First-principles data

Task: estimate the DFT-PBEsol result for Al₄InAs₃Sb₂ (Cm, monoclinic).
Answer: mean In–neighbor distance (4 nearest neighbors) 2.640 Å and mean Al–neighbor distance (4 nearest neighbors) 2.561 Å